Calculated properties

HSE06 (relaxed in HSE06) predicts that an O vacancy in amorphous InGaZnO4 (cooled at 270 K/ps) (168-atom sample no. 2, Fermi level at the conduction band minimum, against ½O2) (remark: a learned potential made the glass; not checked against measurements; corrected for the glass's own relaxation) has a formation energy at the most stable site in charge state +2 of 2.03 eV.